DFT results

compound	space group	system	functional	remark	result
Cd6HgS5Se2	R3m	neutral sulfur vacancy (VS) (site 4 of 5), periodic cell with 42 atoms	DFT-HSE06	-	calculated largest eigenvalue gap in the neighborhood of the Fermi level 1.128 eV; calculated energy of the lowest unoccupied state relative to the highest occupied state 1.128 eV
Li12Cu3Se2Br13	P1	dopants close together	DFT-HSE06	doubtful	calculated largest eigenvalue gap in the neighborhood of the Fermi level 1.934 eV